Simulation summary

According to HSE03, the (010) surface of HfGeN2O in Cc (12.3 Å film) has an ionization energy of 5.41 eV. At the DFT-HSE06 level, the (010) surface of CuMoO4-III in P-1 (14.5 Å film) (remark: not the ground state; doubtful: two programs disagree under PBEsol) shows a largest spin moment on one atom of 0.781 μB. According to DFT-r2SCAN, the AlFeMn(100) surface in P4/nmm (t_film = 4.2 Å) has a density of states within about 0.2 eV of the Fermi level of 0.485 states/eV per atom, a spin polarisation near the Fermi level of -4.45 % and a largest spin moment on one atom of 4.055 μB. At the r²SCAN+rVV10 level, In2SeS in P-6m2 (remark: doubtful: it includes the strain energy of another functional's geometry) shows a formation energy of -0.69 eV per atom. According to PET-MAD-S 1.6 (machine-learned potential), LiNa3Fr2P2 in Pm has a volume of 30.6 Å³ per atom. According to optPBE-vdW, the Os(Fe) defect in FeScSi in P4/nmm (on 1 of 8 sublattice sites) (remark: doubtful: it includes the strain energy of another functional's geometry) has a substitution energy of 0.20 eV. At the DFT-r2SCAN level, the IrGeP(100) surface in Pmn2_1 (t_film = 10.1 Å) shows a computed band gap of 0.00 eV. According to DFT-PBEsol, the Cd(In) defect in InAg2Se2S in Cc (on 1 of 6 sublattice sites) has a substitution energy of 0.80 eV.